First-principles data

compound, symmetry, method, result, measured
Li4SiO4, P-43n, HSE, calculated least direct gap 7.57 eV; density 2.49 g/cm³; energy above competing phases 75 meV/atom, Li4SiO4 (P21/m): density = 2.326 g/cm³
Cs₂KZn₃As₃, "P6₃/mmc, #194", r2SCAN+rVV10, net moment 0.00 μB per atom, -